First-principles data

## bcc W(110) / 1 atomic plane of hcp Ti(0001) / bcc W(110) junction, listed bottom to top, 15:14:15 surface-cell match, strain ≤ 1.3%, close-packed rows parallel
PBEsol results
remark: the same calculation in r2SCAN missed its lab check; an idealized interface; a layer is distorted or partly rebuilt
work of adhesion (between the Ti and the upper W): 5.65 J/m²

## free-standing (001) slab of tetragonal (P42/nmc) HfO2 with 6 cation layers, indices for (a, b, c) = (3.6, 3.6, 5.2) Å, 4 H2O(ads) per 25 Å² on each side
r²SCAN+rVV10 results
remark: not checked against measurements; the film left that phase as it relaxed, and what it became depends on the search; some molecules are loosely bound and turn easily; sensitive to the arrangement of H
mean bond length in cation layer 1 (counted from the face with the higher vacuum level): 2.127 Å
mean bond length in cation layer 2 (counted from the face with the higher vacuum level): 2.133 Å
mean bond length in cation layer 3 (counted from the face with the higher vacuum level): 2.133 Å
mean bond length in cation layer 4 (counted from the face with the higher vacuum level): 2.134 Å
mean bond length in cation layer 5 (counted from the face with the higher vacuum level): 2.134 Å
mean bond length in cation layer 6 (counted from the face with the higher vacuum level): 2.128 Å

## bare Ru(0001) surface, reaction HfCl4 → HfCl3* + Cl* at a full inhibitor layer of 1,2,4-triazole (bound by triazole → C2H3N3*; 3.8 per nm²), 1.57 nm² periodic slab, gas held at 10 Pa
transition-state theory on rev-vdW-DF2//r²SCAN+rVV10 results
remark: not checked against measurements; an unconfirmed saddle; the inhibitors move aside, over an unknown barrier; with estimated vibrations
Arrhenius activation energy of the reaction from the adsorbed state (250 °C): 0.85 eV
log10 of the rate constant of the reaction from the adsorbed state in s⁻¹ (250 °C): 4.9
log10 of the reverse rate constant in s⁻¹ (250 °C): 7.8
log10 of the forward rate per site in s⁻¹, ignoring the reverse reaction (250 °C): 4.1

## monolayer SnSe (SnS type), uniaxial strain ε = +4% (zigzag), other in-plane axis fixed, optimized from a polar initial guess
r²SCAN+rVV10 results
remark: not checked against measurements
shortest Sn-Se distance (Sn with 5 neighbors): 2.69 Å
longest Sn-Se distance (Sn with 5 neighbors): 3.42 Å

## amorphous ternary oxide containing indium and gallium in a mole ratio of 3 to 1, O atom (bonded to 3 In; 3.47 Å from the defect) at interstitial H (charge +1; as a hydroxyl; nearest metals In at 2.6 Å, In at 2.7 Å, In at 2.8 Å, Ga at 2.9 Å and In at 3.5 Å)
r²SCAN results
remark: such values missed their lab check; a learned potential made the glass
quadrupole coupling C_Q of ¹⁷O: 5.46 MHz
field-gradient asymmetry η: 0.29

## Ru(CH3CH(CH2)CH3)F4 on Al-terminated RuAl(100)
rev-vdW-DF2 results
remark: this method missed its lab check
formation energy (against Ru(s), CH4(g), HF(g) and H2(g)): -2.18 eV

## HCO adsorbed on Rh(111) precovered with 4.0 CHC per nm², 1.01 nm² cell
rev-vdW-DF2 results
remark: this method missed its lab check on clean surfaces; the surface itself rearranges; the layer rearranges into a lower form than its reference; an adsorbed state may be short-lived
change in adsorption energy from the clean surface (positive if weaker): 0.10 eV

## (111)-oriented TiN with O on every N site of the next growth layer and H attached to one of every three such O atoms, O atom (bonded to O, and to Ti of the surface; one of 2 alike) of intact adsorbed O2, areal coverage of 1.08 per square nanometer
r²SCAN+rVV10 results
remark: an idealized termination; at best metastable, as a reacted form is lower; a bond of the surface opens
bond length O-O: 1.45 Å
bond length O-Ti (to the surface): 1.84 Å
height above the adsorbate-free surface's top heavy atom: 2.5 Å

## bare bixbyite In2O3(111), ligand transfer O* + BF3 → O-BF2* + F*, which hands F to a top In atom (originally bonded to 5 O), 1.78 nm² cell
r²SCAN+rVV10 results
remark: not checked against measurements; the ligand ends on another atom
reaction energy (from the separated reactants to the product): -1.69 eV

## NiSi (Pnma), Mn on Si's site
r²SCAN + defect scattering theory results
remark: not checked against measurements
residual resistivity in the dilute limit (averaged over directions): 8.25 μΩ cm per at.%
residual resistivity in the dilute limit (along a): 6.15 μΩ cm per at.%
residual resistivity in the dilute limit (along b): 9.74 μΩ cm per at.%
residual resistivity in the dilute limit (along c): 8.87 μΩ cm per at.%

## Si(100)-(2×1), with one F on each dimer atom, O atom (in CO; bonded to C) of reacted CO (inserted into a surface Si-Si bond), coverage 0.85 per nm²
r²SCAN ΔSCF on r²SCAN+rVV10 geometries results
remark: other products may be lower; less sure, as electrons probably drifted into a level that the hole pulls down
core-level O 1s binding energy (from the vacuum level of the adsorbate-free surface, calibrated to one measured line): 536.98 eV

## zinc-blende boron phosphide (F-43m), Al at the B position, dopant-favourable growth limit, (Δμ_Al, Δμ_B) = (-0.79, -0.26) eV with respect to the elements
r²SCAN with HSE06 band edges results
remark: not checked against measurements
formation energy with Fermi level at valence band top (charge 0): 2.61 eV
formation energy with Fermi level in mid gap: 2.61 eV

## amorphous ternary oxide containing indium and zinc in a mole ratio of 1 to 3, O atom (bonded to 4 Zn; 3.08 Å from the defect) at interstitial H (charge -1; as a hydroxyl; nearest metals Zn at 2.3 Å, Zn at 2.4 Å, In at 2.7 Å, Zn at 2.7 Å and Zn at 2.8 Å)
LAK on r²SCAN geometries results
remark: such values missed their lab check; a learned potential made the glass; it may ionize in a larger cell; metals trap two of the electrons, and in HSE06 such forms are almost never as stable as charge +1
quadrupole coupling C_Q of ¹⁷O: 4.45 MHz

## vacant O site with NH introduced, located close to where amorphous SiO2 meets amorphous InGaZnO4 in model 2, d_int = 0.5 Å (in a-InGaZnO4, from interface #1)
r²SCAN results
remark: one site in one model; shallow levels aren't counted
stable charge with the Fermi level at the VBM of amorphous InGaZnO4: 1 e
stable charge with the Fermi level at the CBM of amorphous InGaZnO4: 0.00 e

## NH3* + I* → NH2* + HI* on NiAl(110) (Al/Ni termination)
optB88-vdW//rev-vdW-DF2 results
remark: not checked against measurements
reaction energy (each species adsorbed separately): 1.55 eV

## RhI3 adsorbed on Al/Rh-terminated RhAl(110)
optB88-vdW//rev-vdW-DF2 results
remark: the same calculation in rev-vdW-DF2 missed its lab check on binding energies; some starts fell apart, so it may be short-lived
harmonic free energy of adsorption at 10 Pa (200 °C): -4.60 eV
harmonic free energy of adsorption at 10 Pa (300 °C): -4.31 eV
harmonic free energy of adsorption at 10 Pa (400 °C): -4.03 eV

## an extra Ta atom in amorphous Ti42Si8N50, relaxed from the largest voids, mean over sites
RPBE on r²SCAN geometries results
remark: not checked against measurements; a learned potential made the glass
solution energy (against bulk Ta): 0.01 eV

## isolated Te⁰–Hf⁰ atom pair, energies in the center-of-mass system, collision at zero impact parameter, lowest state found
scalar-relativistic LDA results
remark: not checked against measurements
distance of closest approach (at 300 eV): 0.987 Å
distance of closest approach (at 1000 eV): 0.739 Å
distance of closest approach (at 3000 eV): 0.545 Å

## amorphous Al2O3 on amorphous SiO2, O atom (bonded to 1 Si at 1.59 Å and 1 Al at 1.71 Å with an angle of 119°; 2.7 Å from the defect's centre; 0.4 Å into the amorphous SiO2 from the interface) at an O vacancy (charge +2; 1.2 Å into the amorphous Al2O3 from the interface) in a stack
HSE06 results
remark: one small model of the interface; includes a wider rearrangement of the stack
intrinsic-atomic-orbital (IAO) charge of O (ground state): -0.96 e

## tungsten (W) (Im-3m), crystal surface cut parallel to the (9 9 -2) plane, unreconstructed (110) vicinal
RPBE on rescaled PBEsol geometries results
remark: not checked against measurements
surface energy: 3.29 J/m2

## sp²-bonded a-BN, one H2 molecule, transition-state structure in one cell's limiting constriction, whose centre lies 1.6 Å from the nearest atom of the undistorted network, shortest contact 1.50 Å from guest H to host N
r²SCAN+rVV10 results
remark: the glass is a bond-switching model; for the intact gas, which may also react with the glass; the gas reacts beyond the saddle
Bader charge of the molecule: 0.00 e
bond length in the molecule: 0.774 Å
largest displacement of an atom of the glass: 0.26 Å
strain energy of the glass: 0.61 eV

## polar orthorhombic (Pca21) Hf0.5Zr0.5O2, (001) film at -3% biaxial strain, one quasi-random Hf16Zr16O64 cell
r²SCAN+rVV10 results
density: 8.612 g/cm³
effective polar phonon frequency: 337 cm-1

## polar orthorhombic Hf0.5Zr0.5O2 (space group Pca2_1) with 12.5% of the cations replaced by Al and 6.25% of the anions replaced by F, unstressed, one Hf14Zr14Al4O60F4 SQS, +P to −P along the lowest unconstrained path located, 32 f.u. switched
r²SCAN+rVV10 results
remark: a more distorted form of the stress-free polar phase is lower
volume per cation site (at the transition state): 33.34 Å³
computed band gap (at the transition state): 4.49 eV

## an O vacancy near the interface of amorphous HfO2 on amorphous InGaZn4O7, 0.6 Å into the amorphous InGaZn4O7 from interface 1, at a site bonded to 1 Ga + 1 Hf + 1 Zn
r²SCAN results
remark: one site in one model; one charge is only metastable; the glass itself may hold the carrier; a nearby site is lower; a lower state of another sort isn't counted; includes a wider rearrangement of the stack; not converged with the cell's size; a lower structure may be missing; the same calculation in HSE06 missed its lab check
transition level above valence band of amorphous InGaZn4O7 (+2/0): 1.98 eV

## OH/NH-covered β-Si3N4(0001), with 6.0 OH nm⁻² and 6.0 NH nm⁻², reaction OH* + Hacac → acac* + H2O (Hacac = acetylacetone (enol)), 1.50 nm² periodic slab, gas held at 10 Pa
transition-state theory on HSE06-D3(BJ)//r²SCAN+rVV10 results
remark: r2SCAN+rVV10 missed its lab check on sticking probabilities; the slab has a lower form
log10 of the net rate per site in s⁻¹, ignoring competing reactions (150 °C): -18.4
log10 of the net rate per site in s⁻¹, ignoring competing reactions (250 °C): -15.2
log10 of the net rate per site in s⁻¹, ignoring competing reactions (350 °C): -13.0
log10 of the net rate per site in s⁻¹, ignoring competing reactions (450 °C): -11.3

## P2 adsorbed on Si-terminated MnP-type RhSi(011) (axes b < a < c)
optB88-vdW//rev-vdW-DF2 results
remark: the same calculation in rev-vdW-DF2 missed its lab check
formation energy (against PH3(g) and H2(g)): -1.52 eV

## an O vacancy near the interface of amorphous ZrO2 on amorphous Al2O3, 2.0 Å into the amorphous Al2O3 from interface 2, at a site bonded to 3 Al + 1 Zr
HSE06 results
remark: one site in one model; this method missed its lab check
isotropic Zr-91 hyperfine coupling of the atom with the most spin (charge state +1): -92.6 MHz

## gaseous MoCl3Br2⁺, singlet, cation of: dibromotrichloromolybdenum
ωB97X-D3(BJ) results
remark: a ground state's spin is unsure
zero-point energy: 0.179 eV
lowest harmonic wavenumber: 23 cm-1
highest harmonic wavenumber: 464 cm-1

## Si0.5Ge0.5(100) (2×1) reconstruction with one H on each atom of the dimers, etch step (*Ge)(*Si)SiF2 + HF(g) → (*Si)SiF3 + *GeH (HF breaking the Si-Ge back bond; once the site has reacted with 1 HF), one Si at the site starts with bonds of 1.60 and 1.60 Å to F, 2.35 Å to another Si and 2.38 Å to Ge, simulation cell of 1.22 nm²
r²SCAN+rVV10 results
remark: this method missed its lab check on barriers; one random arrangement of the alloy
activation barrier (from the adsorbed state): 1.32 eV
transition-state energy (relative to the separated reactants): 1.12 eV
reverse barrier: 2.24 eV
overall barrier (largest rise from any state to a later one): 1.32 eV

## solid Ga(C3H9As)Br3 (C3H9As has SMILES C[As](C)C), P21/m molecular crystal with 2 formula units in the primitive unit cell
PBE0-D4//rev-vdW-DF2 results
remark: the same calculation in rev-vdW-DF2 missed its lab check on differences between like compounds
static sublimation energy (no vibrations): 121.8 kJ/mol
sublimation enthalpy at 298 K: 117.5 kJ/mol
D4 dispersion part of the static sublimation energy: 96.3 kJ/mol

## gas-phase fragmentation of InH2Br⁺ to Br⁺ and neutral InH2
ωB97M-V//ωB97X-D3(BJ) results
remark: not checked against measurements
dissociation energy at 0 K: 5.65 eV

## F on O's site in amorphous In-Ga-Zn oxide (In:Ga:Zn = 5:1:3), at an O site originally bonded to Zn at 2.06 Å, In at 2.09 Å, In at 2.12 Å, In at 2.46 Å, Fermi level at the conduction band minimum, against ½F2 and ½O2
r²SCAN results
remark: a learned potential made the glass; not checked against measurements; one site in one model
formation energy (charge +1): -1.59 eV